Simulation summary

With r2SCAN meta-GGA, we obtain for orthorhombic BaI₂ (remark: doubtful: it includes the strain energy of another functional's geometry) an enthalpy of formation of -2.23 eV/atom. When it is measured, the formation enthalpy is -605 kJ/mol (PbCl2 type).

Calculations on ceria (CeO2) (space group Fm-3m) with r2SCAN meta-GGA (remark: doubtful: it includes the strain energy of another functional's geometry) yield an enthalpy of formation of -3.71 eV/atom. When CeO2 (Fm-3m) is measured, the formation enthalpy is -1083 kJ/mol (298.15 K).

Calculations on Mg₃Li₂Au (space group P-3m1) with MACE-MPA-0 (machine-learned potential) yield an enthalpy of formation of -0.32 eV/atom.

Calculations on Sc₄InN₅ (space group C2/m) with DFT (PBEsol) yield an enthalpy of formation of -1.60 eV/atom.

With r2SCAN meta-GGA, we obtain for RuIrCo₃ (space group Cm) (remark: doubtful: it includes the strain energy of another functional's geometry) an enthalpy of formation of 0.16 eV/atom.

With PBE+D3(BJ), we obtain for WMo₂S₂Se₄ (space group Cm) an enthalpy of formation of -0.75 eV/atom.

Calculations on LaYGeO₅ (space group Pc) with optB88-vdW (remark: doubtful: it includes the strain energy of another functional's geometry) yield an enthalpy of formation of -3.14 eV/atom.

With DFT (PBE), we obtain for InGaSTe (space group C2) an enthalpy of formation of -0.34 eV/atom.

Calculations on AlIn2GaP4 (space group P-42m) with DFT-LDA yield an enthalpy of formation of -0.36 eV/atom.

Calculations on a sheet of TiSSe (space group P3m1) (1 layer) with PBE+D3(BJ) yield an enthalpy of formation of -1.16 eV/atom.

Calculations on a sheet of W3S3TeSe2 (space group Cm) (1 layer) with rev-vdW-DF2 yield an enthalpy of formation of -0.58 eV/atom.

With DFT (PBE), we obtain for TiSi (space group Cmmm) (remark: doubtful: it includes the strain energy of another functional's geometry) an enthalpy of formation of -0.52 eV/atom. When TiSi (Pnma) is measured, the formation enthalpy is -39.2 kcal/mol (298 K).

With SevenNet-l3i5 (machine-learned potential), we obtain for MgInAlO₄ (space group R3m) an enthalpy of formation of -2.40 eV/atom.

Calculations on W2MoS5Se (space group Cm) with DFT-LDA (remark: doubtful: it includes the strain energy of another functional's geometry) yield an enthalpy of formation of -0.99 eV/atom.

With RPBE, we obtain for NbW₃Se₈ (space group Pmm2) (remark: doubtful: it includes the strain energy of another functional's geometry) an enthalpy of formation of -0.52 eV/atom.

Calculations on GaAl4N5 (space group Imm2) with r2SCAN meta-GGA (remark: doubtful: it includes the strain energy of another functional's geometry) yield an enthalpy of formation of -1.39 eV/atom.